Calculated properties

- Sc4Ga2O (I4/mmm): r2SCAN, for the best-conducting or the mean polarisation (remark: above a zero of ε1 at 0.27 eV that is too damped to count) energy of the lowest plasmon for the best-conducting or the mean polarisation 13.54 eV
- Sc5SiSe4 (I4/m), wavelength: 633, thickness: 10: PBEsol, for the best-conducting or the mean polarisation (remark: above a zero of ε1 at 1.44 eV that is too damped to count) energy of the lowest plasmon for the best-conducting or the mean polarisation 17.51 eV
- HoAu3Al7 (R-3c), wavelength: 633, thickness: 10: PBEsol, for the best-conducting or the mean polarisation (remark: above a zero of ε1 at 0.69 eV that is too damped to count) energy of the lowest plasmon for the best-conducting or the mean polarisation 15.09 eV
- Ca3Pt4Al7 (C2/m): r2SCAN, for the best-conducting or the mean polarisation energy of the lowest plasmon for the best-conducting or the mean polarisation 15.08 eV
- SrNi2Ir3 (P6/mmm), wavelength: 633, thickness: 10: PBEsol, for the best-conducting or the mean polarisation (remark: above a zero of ε1 at 6.93 eV that is too damped to count) energy of the lowest plasmon for the best-conducting or the mean polarisation 13.80 eV
- ScHf2N3 (C2/m): r2SCAN+rVV10, for the best-conducting or the mean polarisation energy of the lowest plasmon for the best-conducting or the mean polarisation 2.85 eV
- Ruddlesden-Popper Sr3Fe2O7: r2SCAN, for the best-conducting or the mean polarisation (remark: above a zero of ε1 at 0.98 eV that is too damped to count) energy of the lowest plasmon for the best-conducting or the mean polarisation 3.76 eV
- Y2Co3 (Cmce): r2SCAN+rVV10, for the best-conducting or the mean polarisation (remark: above a zero of ε1 at 0.50 eV that is too damped to count) energy of the lowest plasmon for the best-conducting or the mean polarisation 13.48 eV
- CaNiIn4 (Cmcm): r2SCAN, for the best-conducting or the mean polarisation energy of the lowest plasmon for the best-conducting or the mean polarisation 11.77 eV
- Au2InGa (Pmmn): r2SCAN, for the best-conducting or the mean polarisation energy of the lowest plasmon for the best-conducting or the mean polarisation 9.35 eV
- MnGa2 (P4/mmm): r2SCAN, for the best-conducting or the mean polarisation (remark: above a zero of ε1 at 1.13 eV that is too damped to count) energy of the lowest plasmon for the best-conducting or the mean polarisation 15.12 eV
- La3Ir2O (C2/c): r2SCAN, for the best-conducting or the mean polarisation (remark: above a zero of ε1 at 0.21 eV that is too damped to count) energy of the lowest plasmon for the best-conducting or the mean polarisation 12.19 eV
- NbSi (Cmcm): r2SCAN, for the best-conducting or the mean polarisation (remark: above a zero of ε1 at 2.21 eV that is too damped to count) energy of the lowest plasmon for the best-conducting or the mean polarisation 20.25 eV
- V10Ge3Si3 (Fmm2): r2SCAN, for the best-conducting or the mean polarisation (remark: above a zero of ε1 at 4.27 eV that is too damped to count) energy of the lowest plasmon for the best-conducting or the mean polarisation 20.50 eV
- NaHf3S6 (C2/m), wavelength: 633, thickness: 10: r2SCAN+rVV10, for the best-conducting or the mean polarisation energy of the lowest plasmon for the best-conducting or the mean polarisation 1.25 eV, photon energy at which transitions between bands give an ε2 of 1 for the best-conducting or the mean polarisation 2.53 eV
- Sr2Rh12As7 (P-6): r2SCAN, for the best-conducting or the mean polarisation (remark: above a zero of ε1 at 0.60 eV that is too damped to count) energy of the lowest plasmon for the best-conducting or the mean polarisation 17.70 eV
- Zr2Te3 (P-31c): r2SCAN, for the best-conducting or the mean polarisation (remark: above a zero of ε1 at 0.74 eV that is too damped to count) energy of the lowest plasmon for the best-conducting or the mean polarisation 17.10 eV
- Sc5SbSe4 (R-3m): r2SCAN+rVV10, for the best-conducting or the mean polarisation (remark: above a zero of ε1 at 2.11 eV that is too damped to count) energy of the lowest plasmon for the best-conducting or the mean polarisation 17.82 eV
- CaPt6P2 (Pa-3): r2SCAN, for the best-conducting or the mean polarisation (remark: above a zero of ε1 at 0.17 eV that is too damped to count) energy of the lowest plasmon for the best-conducting or the mean polarisation 17.91 eV
- NbO (Pm-3m): r2SCAN, for the best-conducting or the mean polarisation (remark: above a zero of ε1 at 1.41 eV that is too damped to count) energy of the lowest plasmon for the best-conducting or the mean polarisation 6.78 eV
- Mn5GeB2 (I4/mcm): r2SCAN, for the best-conducting or the mean polarisation (remark: above a zero of ε1 at 0.92 eV that is too damped to count) energy of the lowest plasmon for the best-conducting or the mean polarisation 22.79 eV
- PaPt2Al (Fm-3m): r2SCAN, for the best-conducting or the mean polarisation (remark: above a zero of ε1 at 2.89 eV that is too damped to count) energy of the lowest plasmon for the best-conducting or the mean polarisation 14.32 eV
- Hf2AuAl3 (R-3m): r2SCAN, for the best-conducting or the mean polarisation (remark: above a zero of ε1 at 0.96 eV that is too damped to count) energy of the lowest plasmon for the best-conducting or the mean polarisation 17.76 eV
- CaLaGe3 (Cmcm): r2SCAN, for the best-conducting or the mean polarisation (remark: above a zero of ε1 at 1.13 eV that is too damped to count) energy of the lowest plasmon for the best-conducting or the mean polarisation 13.60 eV
- HfGeSe (P4/nmm): r2SCAN, for the best-conducting or the mean polarisation (remark: above a zero of ε1 at 1.14 eV that is too damped to count) energy of the lowest plasmon for the best-conducting or the mean polarisation 19.51 eV
- PrNi2Bi2 (P4/nmm): r2SCAN, for the best-conducting or the mean polarisation (remark: above a zero of ε1 at 2.55 eV that is too damped to count) energy of the lowest plasmon for the best-conducting or the mean polarisation 13.90 eV
- TiNi6Ga (P4/mmm): r2SCAN, for the best-conducting or the mean polarisation (remark: above a zero of ε1 at 0.39 eV that is too damped to count) energy of the lowest plasmon for the best-conducting or the mean polarisation 13.43 eV
- A15 V3Pt (Pm-3n), wavelength: 633, thickness: 10: r2SCAN, for the best-conducting or the mean polarisation (remark: above a zero of ε1 at 0.36 eV that is too damped to count) energy of the lowest plasmon for the best-conducting or the mean polarisation 11.19 eV
- antiperovskite La3InC: r2SCAN, for the best-conducting or the mean polarisation (remark: above a zero of ε1 at 0.46 eV that is too damped to count) energy of the lowest plasmon for the best-conducting or the mean polarisation 7.35 eV
- Hf4ZnN2 (Cmcm): r2SCAN+rVV10, for the best-conducting or the mean polarisation (remark: above a zero of ε1 at 1.00 eV that is too damped to count) energy of the lowest plasmon for the best-conducting or the mean polarisation 17.73 eV
- Ca2LaCu6 (Imma): r2SCAN, for the best-conducting or the mean polarisation energy of the lowest plasmon for the best-conducting or the mean polarisation 11.45 eV
- oP10-FeB4: r2SCAN, for the best-conducting or the mean polarisation (remark: above a zero of ε1 at 0.95 eV that is too damped to count) energy of the lowest plasmon for the best-conducting or the mean polarisation 9.17 eV